Computed values

Hf$_2$N$_2$Zr (R3m), external pressure of 2.5 GPa
functional: HSE06
calculated band gap: 0.00 eV

Fe$_2$MnNi (Fm-3m), using the Fe$_2$MnPt cell parameters
functional: HSE06
calculated band gap: 0.00 eV